Computed values

When an O atom (bonded to 3 Ga; 3.12 Å from the defect) at an O vacancy (charge 0; the missing O was bonded to 2 Ga; nearest metals Ga at 1.3 Å, Ga at 1.6 Å, Ga at 3.0 Å, Ga at 3.5 Å and Ga at 3.7 Å) in amorphous-phase Ga$_2$O$_3$ is calculated with HSE06 on r2SCAN geometries (remark: such values missed their lab check; a learned potential made the glass; includes a lasting rearrangement of the glass), the NQCC C_Q for ¹⁷O is 5.52 MHz.
When Ge on Si's site next to Zn on Si's site in diamond cubic Si (Fd-3m) (charge +1, spin 3/2, about C3v symmetry, nucleus: Si with 4 Si at 2.35 to 2.36 Å, 3.82 Å from the atom with the most spin, mean of 3 alike) is calculated with DFT-HSE06 (remark: the ground state is unsure; probably depends on the cell's size; sensitive to the k-mesh; the isotropic part lacks core polarization), the ²⁹Si A-tensor principal component of least magnitude is 1.42 MHz, the intermediate-magnitude principal value of the ²⁹Si hyperfine tensor is 1.53 MHz and the ²⁹Si HF tensor principal value A$_{ii}$ (largest in magnitude) is -2.78 MHz.
When the gas-phase dissociative ionization e⁻ + ZrCp(NH2)2 → Zr(NH2)2⁺ + Cp + 2 e⁻ is calculated with PBE0-D3(BJ)//ωB97X-D3(BJ) (remark: not checked against measurements), the 0 K thermochemical threshold energy is 10.46 eV.
When the reaction Si(nPr)Cl3 → Si(nPr)Cl2* + Cl* (Si(nPr)Cl3 = trichloro(propyl)silane) on amorphous Al$_2$O$_3$ film surface with an areal OH density of 7.2/nm² (1.11 nm² cell) is calculated with r2SCAN+rVV10 (remark: this method missed its lab check on barriers; one patch of a glass that a learned potential made; the slab has a lower form), the transition-state level, with the zero of energy at the separated reactants is -0.04 eV.
We ran r2SCAN+rVV10 on As at the In position in indium monophosphide and found that its number of unpaired electrons (q = +2) is 0.0, its number of unpaired electrons (q = +1) is 1, its number of unpaired electrons (q = 0) is 0.0 and its m$_{loc}$(As), q = +1, PAW-sphere projection is 0.08 μB.
When In–O bond cleavage in In(OH)F(H$_2$O)-OIn(OH)$_2$(H$_2$O) (a cluster model of In$_2$O$_3$) by OH⁻ in aqueous solution (3 further explicit waters, etchant at 1 mol/L, hydrolysis) is calculated with r2SCAN-D4/SMD//B3LYP-D4 (remark: this method missed its lab check; the metal has fewer neighbors than in many solids, so may react far more easily than its film; the metal may hold too few waters; ωB97M-V's barriers on metals are below measured ones; forms with a further bridge, which can be much lower, were left out), the overall free-energy barrier ΔG‡ (25 °C, largest climb from the reactants or any earlier minimum) is 29.7 kJ mol⁻¹ and the base-10 logarithm of the per-bond Eyring rate in s⁻¹ at 25 °C and an etchant concentration of 1 mol L⁻¹ is 7.6.
When an isolated pair of neutral Mo and La atoms (lowest electronic state found, classical scattering by the repulsive part of the potential, by centre-of-mass energy) is calculated with scalar-relativistic CCSD(T) (remark: not checked against measurements; less sure, as one determinant describes the pair poorly), the momentum-transport cross section for collisions at 300 eV is 3.48 Å², the momentum-transport cross section for collisions at 1000 eV is 1.96 Å² and the momentum-transport cross section for collisions at 3000 eV is 1.06 Å².
We ran r2SCAN+rVV10 on calcium-doped tetragonal ZrO$_2$ (space group P42/nmc) with Ca on 3.12% of its cation sites and compensating vacancies on 1.56% of its O sites (clamped to the polar phase's (111) plane at +1% biaxial strain, in its own lowest orientation, one quasi-random Zr31CaO63 cell) (remark: this method missed its lab check) and found that its average clamped static dielectric constant is 51.5, its static relative permittivity perpendicular to the film plane, strain held fixed, 4-fold axis inclined about 55° to the normal is 36.3, its lowest principal static dielectric constant at constant strain is 19.6, its ε$_2$^S (static, ε$_1$^S ≤ ε$_2$^S ≤ ε$_3$^S, principal values) is 48.2 and its largest principal static dielectric constant at fixed strain is 86.7.